Simulation summary

- tetragonal SrRhSn (P4/nmm, No. 129), (100) slab, 11.2 Å thin film: HSEsol calculated band-gap energy 0.00 eV
- monoclinic Cd2Zn3Te5 (Cm, No. 8), Al_Cd (site 2 of 2), on 1 of 6 sublattice sites: DFT-HSE06 (remark: doubtful: it includes the strain energy of another functional's geometry) energy of substitution 1.52 eV
- trigonal InAl3N2P2 (P3m1, No. 156), (11-20) slab, 8.8 Å thin film: SOGGA (remark: doubtful: it includes the strain energy of another functional's geometry) γ_surf 0.17 J/m^2
- cubic MgTaRu2 (Fm-3m, No. 225), (110) slab, 6.6 Å thin film: DFT-r2SCAN γ_surf 2.43 J/m^2
- trigonal Sc2H2ClBr3 (P3m1, No. 156), V_H (q = 0) (site 2 of 2), 32-atom simulation cell: rVV10 net spin magnetisation per cell 1 μ_B, largest atomic spin magnetic moment 0.153 μ_B
- orthorhombic CdHg2SeTe2 (Imm2, No. 44), (100) slab, 9.0 Å thin film: DFT-PBEsol VBM depth below vacuum 5.08 eV
- SnS (I4/m), (100) surface, 11.1 Å film: MS-PBEl calculated band-gap energy 1.53 eV [measured: bulk SnS (orthorhombic, Pnma): band gap 1.1 eV (approximate)]
- tetragonal CuO (P4_2/mmc, No. 131), Mn_Cu, on 1 of 16 sublattice sites: DFT-r2SCAN spin polarisation in the vicinity of the Fermi level 11.91 %, net spin magnetisation per cell 3.102 μ_B, largest atomic spin magnetic moment 3.239 μ_B
- trigonal Cd2HgSe2Te (P3m1, No. 156), (11-20) slab, 8.8 Å thin film: DFT-r2SCAN γ_surf 0.24 J/m^2
- Bi3Sb2Te2 (C2/m), (100) surface, 7.2 Å film: DFT-r2SCAN average nearest-neighbor distance 2.957 Å, z_max − z_min of the slab's atomic positions 5.523 Å, shortest interatomic contact 2.885 Å
- triclinic Cd2SnSeS3 (P1, No. 1): DFT (LDA) calculated band-gap energy 1.01 eV
- cubic V3Te (Pm-3n, No. 223): DFT-r2SCAN density of states within about 0.4 eV of the Fermi energy 0.611 states/eV per atom
- rhombohedral MgCdHg2Te4 (R3m, No. 160), (11-20) slab, 4.6 Å thin film: PET-OMat-S+D3(BJ) (machine-learned potential) γ_surf 0.30 J/m^2
- CaZnO2 (P3121), (10-10) surface, 6.3 Å film: r²SCAN+D3(BJ) VBM depth below vacuum 4.88 eV
- HfZrAg2, (110) film, about 7 Å thick: HISS calculated band-gap energy 0.00 eV
- hexagonal TaFeB4 (P6/mmm, No. 191), (11-20) slab, 9.3 Å thin film: r²SCAN+rVV10 (remark: doubtful: the cells may be in different spin or electronic states, so their differences needn't come from the stated change) workfunction 4.97 eV